Zr2VTe4 (C2/m)
functional: r²SCAN
minimum interatomic distance: 2.794 Å